Q: What does r²SCAN give for Y2Cu4SnGe3 (P-4m2)?
A: The Sn 5p electron count per atom (filled states) is 2.9, the Sn 5p-band center vs. E_F (occupied states) is -3.98 eV, the Ge 4s electron count per atom (filled states) is 1.4, the Ge 4s-band center vs. E_F (occupied states) is -9.00 eV, the Ge 4p electron count per atom (filled states) is 3.3 and the Ge 4p-band center vs. E_F (occupied states) is -3.33 eV.

Task: estimate the r2SCAN+rVV10 result for orthorhombic Sn2MgSb2 (Cmc2_1, #36).
Answer: bulk elastic modulus 36 GPa

Task: estimate the r²SCAN result for tetragonal In5AuLa (P4/mmm, #123).
Answer: real part of the dielectric constant at a wavelength of 633 nm -16 and absorptive part ε_2 of the complex permittivity for 633 nm light 24

Task: estimate the r²SCAN result for orthorhombic In2Pt3Sb (Cmcm, #63).
Answer: density of states at the Fermi level 0.37 per eV per atom

Task: estimate the r²SCAN result for orthorhombic SnCuNi2 (Pmmn, #59).
Answer: Sn 5p electron count per atom (filled states) 3.2 and Sn 5p-band center vs. E_F (occupied states) -4.41 eV

Task: estimate the r²SCAN result for tetragonal MgSc2Y (I4/mmm, #139).
Answer: Y 4d electron count per atom (filled states) 2.5, Y 4d-band center vs. E_F (occupied states) -1.03 eV, Sc 3d electron count per atom (filled states) 1.8 and Sc 3d-band center vs. E_F (occupied states) -0.77 eV

Task: estimate the r²SCAN result for LaIn3 (Pm-3m).
Answer: bulk elastic modulus 55 GPa

Task: estimate the r²SCAN result for monoclinic Ag2RhSc8 (C2/m, #12).
Answer: formation energy from the elements -0.30 eV per atom

Task: estimate the r²SCAN result for Ba2Zn(BO3)2 (C2/m).
Answer: hole effective mass along [010] 0.76 m₀, m* of holes at 13° from the a-axis 2.3 m₀ and hole effective mass at 13° from the normal to the ab plane 7.5 m₀

Task: estimate the r²SCAN result for YNi2Pt3 (P6/mmm).
Answer: Y 4d partial density of states at the Fermi level per eV per Y atom 0.31, Ni 3d partial density of states at the Fermi level per eV per Ni atom 1.03 and Pt 5d partial density of states at the Fermi level per eV per Pt atom 0.65

Task: estimate the r²SCAN result for hexagonal Sc2TeS (P6_3/mmc, #194).
Answer: reflectivity (450 nm) 30 %, reflectivity (550 nm) 45 %, reflectivity (633 nm) 48 % and reflectivity (650 nm) 48 %

Task: estimate the r²SCAN result for ZnIn2Ga (R3m).
Answer: reflectivity (450 nm) 85 %, reflectivity (550 nm) 83 %, reflectivity (633 nm) 80 % and reflectivity (650 nm) 81 %

Task: estimate the r2SCAN shifted to the HSE06 gap result for tetragonal CdHg2F6 (P4_2/mnm, #136).
Answer: E_onset (direct absorption, α = 1/μm) 3.81 eV, calculated blueshift of the absorption onset from the bandgap 0.94 eV, E_onset (direct absorption, α = 10/μm) 5.13 eV, coefficient of direct absorption for 589 nm light 0.00 per μm and ideal PCE at 0.5 μm absorber thickness (direct transitions only) 1.2 %

Experimentally, MoO3 (Pnma) has a refractive index of 2.3 and an electronic permittivity of 5 (300 K, average over directions).
Task: estimate the r2SCAN shifted to the HSE06 gap result for orthorhombic MoO3 (Pna2_1, #33).
Answer: long-wavelength limit of the optical refractive index n_∞ 2.34, high-frequency dielectric constant 5.50, refractive index n (λ = 589 nm) 2.47, birefringence Δn at long wavelengths 0.219, birefringence value (Δn) at λ = 589 nm 0.280 and Abbe's number 14

Q: What does HSE give for triclinic Cu2BaSiSeS3 (P1, #1)?
A: The calculated lowest direct bandgap is 2.77 eV and the calculated fundamental gap including spin–orbit effects is 2.77 eV.

Q: What does r²SCAN give for orthorhombic PtRh2V3 (Imma, #74)?
A: The bulk elastic modulus is 227 GPa.

Task: estimate the r2SCAN+rVV10 result for orthorhombic AgCs2I3 (Pnma, #62).
Answer: hole effective mass along c 2.2 m₀, hole effective mass along [010] 2.4 m₀ and effective hole mass parallel to a 4.9 m₀

Task: estimate the r²SCAN result for tetragonal Ru2LaCaGe2 (P4mm, #99).
Answer: average Bader volume of Ca 15.1 Å3, average Bader volume of La 25.5 Å3, average Bader volume of Ru 19.2 Å3 and average Bader volume of Ge 24.7 Å3

Task: estimate the r²SCAN result for TiAuZnAl (Pmmm).
Answer: reflectivity (450 nm) 41 %, reflectivity (550 nm) 48 %, reflectivity (633 nm) 52 % and reflectivity (650 nm) 53 %

Q: What does r2SCAN+rVV10 give for monoclinic HfK2Br2Cl4 (C2/m, #12)?
A: The energy above the hull (EAH) is 6 meV per atom, the atomisation energy per atom is 4.01 eV per atom, the mass per unit volume is 3.58 g/cm^3 and the heat of formation with spin-orbit effects included is -2.150 eV per atom.

Task: estimate the r2SCAN+rVV10 result for KNaBeI4 (P21/m).
Answer: size of the Na NMR quadrupolar coupling C_Q 0.928 MHz, highest nuclear quadrupole resonance frequency of sodium 0.493 MHz, main component V_zz of the EFG tensor at Be -0.036 ×10²¹ V/m², electric field gradient asymmetry η at the beryllium nucleus 0.83, size of the Be NMR quadrupolar coupling C_Q 0.046 MHz and highest nuclear quadrupole resonance frequency of beryllium 0.026 MHz

Task: estimate the r²SCAN result for monoclinic Au3Pd9La (C2/m, #12).
Answer: calculated bandgap 0.00 eV

Q: What does r2SCAN+rVV10 give for Cm2SBr4 (C2/c)?
A: The mean atomic volume is 27.1 Å³ per atom.

Task: estimate the r2SCAN+rVV10 result for Ca2AsP (R3m).
Answer: electron mass m* in the basal (ab) plane 0.95 m₀ and electron effective mass m_e* along the c direction 0.10 m₀

Q: What does r²SCAN give for hexagonal In3ZnCo2Sc3 (P-6, #174)?
A: The saturation magnetisation μ_0M_s is 0.055 T and the spin polarization P at the Fermi energy is -20 %.

Q: What does r2SCAN+rVV10 give for K2PuAl2Sb4 (C2/m)?
A: The formation energy from the elements is -0.55 eV per atom.

Q: What does r²SCAN give for monoclinic Ir3AmBa4O12 (C2/m, #12)?
A: The largest magnetic moment from the spin density integrated over an atomic sphere is 4.66 μ_B.

Task: estimate the r²SCAN result for Gd6MoO12 (R-3).
Answer: elastic stiffness constant C11 236 GPa, elastic stiffness constant C12 119 GPa, elastic stiffness constant C13 94.8 GPa, elastic stiffness constant C33 251 GPa, elastic stiffness constant C44 70.5 GPa and elastic stiffness constant C14 -4.4 GPa

Q: What does r²SCAN give for tetragonal ZnRu4Y5 (P4/mmm, #123)?
A: The elastic stiffness constant C11 is 185 GPa, the elastic stiffness constant C12 is 62.2 GPa, the elastic stiffness constant C13 is 64.1 GPa, the elastic stiffness constant C33 is 148 GPa, the elastic stiffness constant C44 is 37.2 GPa and the elastic stiffness constant C66 is 37.2 GPa.

Q: What does r²SCAN give for orthorhombic AlInAg2 (Pmm2, #25)?
A: The shortest Ag–Al bond length is 2.70 angstrom and the shortest Ag–In bond length is 2.81 angstrom.

Task: estimate the r²SCAN result for orthorhombic PtPd2P (Pnma, #62).
Answer: Pd 4d partial density of states at the Fermi level per eV per Pd atom 0.24, Pt 5d partial density of states at the Fermi level per eV per Pt atom 0.32 and P 3p partial density of states at the Fermi level per eV per P atom 0.33

Task: estimate the r²SCAN result for monoclinic IrBaO3 (C2/c, #15).
Answer: real part of the dielectric constant at a wavelength of 633 nm 5.6 and absorptive part ε_2 of the complex permittivity for 633 nm light 3.1